Compound  Space group  Case  Theory  Remark  ΔE_sub [eV]
distrontium cuprate  Immm  substitutional Bi on the Cu site, 1 in 5  N12  doubtful: it includes the strain energy of another functional's geometry  0.7